Computed values

Formula & Case & Method & Remark & Energy of the pre-reaction complex relative to the gas-phase molecule and the bare glass [eV] \\
\hline
P-doped silica glass (PSG, atomic P/Si = 1/8, Si$_{32}$P$_4$O$_{74}$ supercell) & reaction Si-O + HCl → Si-Cl + H-O of one molecule with one Si-O bond, representative scissile bond of 1.62 Å, attacked Si center 4-fold coordinated by O, departing O 2-fold by Si with a bond angle of 141° & rev-vdW-DF2 on r²SCAN+rVV10 geometries & not checked against measurements; the glass is a bond-switching model & 0.23 \\
organosilicate glass (SiCOH) with 25% of its bridges as Si-CH$_2$-Si (Si$_{32}$C$_{16}$O$_{48}$H$_{32}$ model) & reaction Si-O + H2 → Si-H + H-O of one molecule with one Si-O bond, single typical site: bond length 1.62 Å, Si under attack with 3 O and 1 C neighbors, departing O with 2 Si neighbors and a bond angle of 138° & r²SCAN+rVV10 & not checked against measurements; the glass is a bond-switching model & -0.02 \\
Si$_3$N$_4$ (amorphous) & reaction Si-N + H2S → Si-SH + H-N of one molecule with one Si-N bond, at a typical 1.74 Å bond making Si–N–Si angles of 109° and 130°, target Si bonded to 4 N, leaving N to 3 Si & rev-vdW-DF2 on r²SCAN+rVV10 geometries & not checked against measurements; a learned potential made the glass; other bonds change too & 3.46 \\
hydrogenated amorphous silicon carbonitride (SiCN:H) with 39% H (modelled as Si36N22C28H54) & reaction Si-N + HBr → Si-Br + H-N of one molecule with one Si-N bond, at one 1.76 Å bond picked as typical, with the attacked Si bonded to 1 H, 1 N and 2 C, and the leaving N to 3 Si at angles of 106° and 117° to the bond & r²SCAN on r²SCAN+rVV10 geometries & not checked against measurements; the glass is a bond-switching model & 0.67 \\
amorphous Si$_{40}$O$_{70}$ cell representing SiOₓ at x = 1.75 & reaction Si-O + HF → Si-F + H-O of one molecule with one Si-O bond, for cleavage of one representative 1.63 Å bond between the attacked Si, bound to 3 O and 1 Si, and the leaving O, bridging 2 Si at 147° & rev-vdW-DF2 on r²SCAN+rVV10 geometries & not checked against measurements; the glass is a bond-switching model & -0.26 \\
amorphous SiOCN (hydrogen content 11 at.%, cell composition Si$_{40}$O$_{40}$N$_{18}$C$_{10}$H$_{14}$) & reaction Si-C + HF → Si-F + H-C of one molecule with one Si-C bond, at one 1.98 Å bond picked for a low transition state, with the attacked Si bonded to 2 O, 1 N and 1 C, and the leaving C to 2 H and 2 Si at angles of 97°, 109° and 140° to the bond & PBE0-D3(BJ) on r²SCAN+rVV10 geometries & not checked against measurements; the glass is a bond-switching model & -0.52 \\
CaMgSi$_2$O$_6$ (amorphous) & reaction Si-O + H2O → Si-OH + H-O of one molecule with one Si-O bond, for cleavage of an individual 1.61 Å Si–O bond chosen for a low-lying transition state, target Si bearing 4 O, departing O shared by 1 Si and 3 Ca at 94°, 105° and 136° to that bond & PBE0-D3(BJ) on r²SCAN+rVV10 geometries & not checked against measurements; a learned potential made the glass; other bonds change too; the search is unsure in glasses with a metal & -0.73 \\
amorphous TiO2 & reaction Ti-O + NH3 → Ti-NH2 + H-O of one molecule with one Ti-O bond, at one 1.78 Å bond picked for a low transition state, with the attacked Ti bonded to 5 O, and the leaving O to 2 Ti at an angle of 131° to the bond & rev-vdW-DF2 on r²SCAN+rVV10 geometries & not checked against measurements; a learned potential made the glass; the search is unsure in glasses with a metal & -0.42 \\
organosilica glass (SiCOH) with Si:CH3 = 3:1 (model composition Si$_{30}$C$_{10}$O$_{55}$H$_{30}$) & reaction Si-O + HCl → Si-Cl + H-O of one molecule with one Si-O bond, attack on the Si of an SiO4 unit at one 1.62 Å bond chosen for a low saddle point, leaving O shared by 2 Si with a bridging angle of 122° & rev-vdW-DF2 on r²SCAN+rVV10 geometries & not checked against measurements; the glass is a bond-switching model & -0.42 \\
porous organosilicate glass (SiCOH) with two methyl groups to three Si (modelled as Si27C18O45H54) & reaction Si-CH3 + HF → Si-F + CH4 of one molecule with one Si-CH3 bond, at one 1.84 Å bond picked for a low transition state, with the attacked Si bonded to O at 1.62, O at 1.62, O at 1.63 and C at 1.84 Å, and the leaving C to H at 1.09, H at 1.09, H at 1.10 and Si at 1.84 Å at angles of 110°, 111° and 111° to the bond & PBE0-D3(BJ) on r²SCAN+rVV10 geometries & not checked against measurements; the glass is a bond-switching model & -0.41 \\
Hf$_2$Si$_2$O$_5$N$_2$ (amorphous) & reaction Hf-N + H2O → Hf-OH + H-N of one molecule with one Hf-N bond, at one 2.17 Å bond picked as typical, with the attacked Hf bonded to 3 N and 5 O, and the leaving N to 1 Si and 3 Hf at angles of 90°, 109° and 125° to the bond & r²SCAN+rVV10 & not checked against measurements; a learned potential made the glass; other bonds change too; the search is unsure in glasses with a metal & -0.29 \\
Si$_{46}$N$_{32}$C$_{26}$H$_{28}$ model of a-SiCN:H at 21 at% H & reaction Si-H + HF → Si-F + H2 of one molecule with one Si-H bond, one site selected for low TS energy, d(Si–H) = 1.49 Å, attacked Si with 1 H, 1 N and 2 C neighbors, leaving H with 1 Si & r²SCAN+rVV10 & not checked against measurements; the glass is a bond-switching model; other bonds change too; this glass's gap and easiest reactions may be those of defects & -0.45 \\
hydrogenated amorphous silicon carbide (SiC:H) with 42% H (modelled as Si40C44H60) & reaction Si-H + NH3 → Si-NH2 + H2 of one molecule with one Si-H bond, at one 1.49 Å bond picked for a low transition state, with the attacked Si bonded to 1 H and 3 C, and the leaving H to 1 Si & PBE0-D3(BJ) on r²SCAN+rVV10 geometries & not checked against measurements; the glass is a bond-switching model & -0.36 \\
GeS$_2$ (amorphous) & reaction Ge-S + H2O → Ge-OH + H-S of one molecule with one Ge-S bond, representative scissile bond of 2.26 Å, attacked Ge center 4-fold coordinated by S, departing S 2-fold by Ge with a bond angle of 82° & r²SCAN+rVV10 & not checked against measurements; a learned potential made the glass & -0.08 \\
organosilica glass (SiCOH) with equimolar CH3 and Si (model composition Si$_{22}$C$_{22}$O$_{33}$H$_{66}$) & reaction Si-CH3 + HCl → Si-Cl + CH4 of one molecule with one Si-CH3 bond, a single typical 1.84 Å bond between the attacked Si (bound to 3 O, 1 C) and the leaving C (bound to 3 H, 1 Si, angles to the bond 110°, 111°, 112°) & r²SCAN+rVV10 & not checked against measurements; the glass is a bond-switching model & -0.44 \\
amorphous HfSiO4 & reaction Hf-O + H2 → Hf-H + H-O of one molecule with one Hf-O bond, at one 2.1 Å bond picked for a low transition state, with the attacked Hf bonded to 5 O, and the leaving O to 3 Hf at angles of 97° and 108° to the bond & PBE0-D3(BJ) on r²SCAN+rVV10 geometries & not checked against measurements; a learned potential made the glass; the search is unsure in glasses with a metal & -0.08 \\
amorphous hydrogenated silicon with 10 at.% hydrogen content (simulated as H$_{12}$Si$_{108}$) & reaction Si-H + H2O → Si-OH + H2 of one molecule with one Si-H bond, at one 1.49 Å bond picked as typical, with the attacked Si bonded to H at 1.49, H at 1.49, Si at 2.34 and Si at 2.36 Å, and the leaving H to 1 Si & PBE0-D3(BJ) on r²SCAN+rVV10 geometries & not checked against measurements; a learned potential made the glass; some cells of the glass have a lower form & 0.47 \\
amorphous SiBCN (hydrogen content 8 at.%, cell composition Si$_{28}$B$_{24}$N$_{54}$C$_8$H$_{10}$) & reaction B-C + NH3 → B-NH2 + H-C of one molecule with one B-C bond, at one 1.64 Å bond picked for a low transition state and for a low product, with the attacked B bonded to 1 N and 2 C, and the leaving C to 2 B and 2 Si at angles of 91°, 117° and 121° to the bond & rev-vdW-DF2 on r²SCAN+rVV10 geometries & not checked against measurements; the glass is a bond-switching model; this glass's gap and easiest reactions may be those of defects & -1.21 \\
amorphous SiOC (9 at.% C, no H, modeled as Si$_{42}$C$_{10}$O$_{64}$) & reaction Si-C + NH3 → Si-NH2 + H-C of one molecule with one Si-C bond, scission of one typical 1.89 Å bond, first shell of attacked Si: 3 O + 1 C, of departing C: 4 Si, Si–C–Si angles involving this bond 107°, 114° and 117° & PBE0-D3(BJ) on r²SCAN+rVV10 geometries & not checked against measurements; the glass is a bond-switching model; other bonds change too & -0.02 \\
borophosphosilicate glass with three B and two P to 14 Si (modelled as Si28B6P4O75) & reaction B-O + H2O → B-OH + H-O of one molecule with one B-O bond, at one 1.36 Å bond picked for a low transition state, with the attacked B bonded to 3 O, and the leaving O to 1 B and 1 Si at an angle of 160° to the bond & PBE0-D3(BJ) on r²SCAN+rVV10 geometries & not checked against measurements; the glass is a bond-switching model & -0.52 \\
amorphous Si4O5N2 & reaction Si-N + NH3 → Si-NH2 + H-N of one molecule with one Si-N bond, at one 1.76 Å bond picked as typical, with the attacked Si bonded to 3 O and 1 N, and the leaving N to 3 Si at angles of 111° and 119° to the bond & r²SCAN+rVV10 & not checked against measurements; a learned potential made the glass & -0.09 \\
Ga$_2$O$_3$ (amorphous) & reaction Ga-O + H2O → Ga-OH + H-O of one molecule with one Ga-O bond, at a typical 1.84 Å bond making Ga–O–Ga angles of 114° and 114°, target Ga bonded to 4 O, leaving O to 3 Ga & PBE0-D3(BJ) on r²SCAN+rVV10 geometries & not checked against measurements; a learned potential made the glass; other bonds change too; the search is unsure in glasses with a metal & 0.55 \\
Al$_2$SiO$_5$ (amorphous) & reaction Si-O + H2O → Si-OH + H-O of one molecule with one Si-O bond, representative scissile bond of 1.6 Å, attacked Si center 4-fold coordinated by O, departing O 2-fold by Si with a bond angle of 137° & PBE0-D3(BJ) on r²SCAN+rVV10 geometries & not checked against measurements; a learned potential made the glass; other bonds change too; the search is unsure in glasses with a metal & -0.60 \\
Na$_2$Si$_2$O$_5$ (amorphous) & reaction Si-O + H2O → Si-OH + H-O of one molecule with one Si-O bond, at one 1.67 Å bond selected for low product energy, attacked Si coordinated by 4 O, leaving O by 2 Si and 1 Na, its other bonds at 92° and 150° to the breaking bond & rev-vdW-DF2 on r²SCAN+rVV10 geometries & not checked against measurements; a learned potential made the glass; other bonds change too; the search is unsure in glasses with a metal & 0.04 \\
Si$_{44}$N$_{62}$H$_{26}$ model of a-SiN:H with 20% hydrogen content & reaction Si-N + CH3OH → Si-OCH3 + H-N of one molecule with one Si-N bond, at one 1.79 Å bond picked for a low transition state, with the attacked Si bonded to 1 H and 3 N, and the leaving N to 1 H and 2 Si at angles of 119° and 126° to the bond & r²SCAN on r²SCAN+rVV10 geometries & not checked against measurements; the glass is a bond-switching model; includes a lasting rearrangement of the glass & 0.16 \\
amorphous SiO2 with one OH group to six Si (modelled as Si36O75H6) & reaction Si-OH + H2 → Si-H + H2O of one molecule with one Si-OH bond, at one 1.62 Å bond picked as typical, with the attacked Si bonded to 4 O, and the leaving O to 1 H and 1 Si at an angle of 124° to the bond & r²SCAN+rVV10 & not checked against measurements; the glass is a bond-switching model & 0.05 \\
GeO$_2$ (amorphous) & reaction Ge-O + HF → Ge-F + H-O of one molecule with one Ge-O bond, at one 1.76 Å bond picked as typical, with the attacked Ge bonded to O at 1.74, O at 1.76, O at 1.76 and O at 1.77 Å, and the leaving O to 2 Ge at an angle of 126° to the bond & rev-vdW-DF2 on r²SCAN+rVV10 geometries & not checked against measurements; a learned potential made the glass & -0.35 \\
HfO$_2$ (amorphous) & reaction Hf-O + H2 → Hf-H + H-O of one molecule with one Hf-O bond, one bond selected for low E$_{TS}$, r = 2.35 Å, CN(attacked Hf) = 6 O, CN(leaving O) = 3 Hf, θ(Hf–O–Hf) = 101° and 139° relative to the bond & rev-vdW-DF2 on r²SCAN+rVV10 geometries & not checked against measurements; a learned potential made the glass; the search is unsure in glasses with a metal & 0.55 \\
MgSiO$_3$ (amorphous) & reaction Mg-O + H2O → Mg-OH + H-O of one molecule with one Mg-O bond, at one 1.97 Å bond picked for a low transition state and for a low product, with the attacked Mg bonded to 4 O, and the leaving O to 1 Si and 2 Mg at angles of 91° and 141° to the bond & r²SCAN on r²SCAN+rVV10 geometries & not checked against measurements; a learned potential made the glass; other bonds change too; the search is unsure in glasses with a metal & -1.35 \\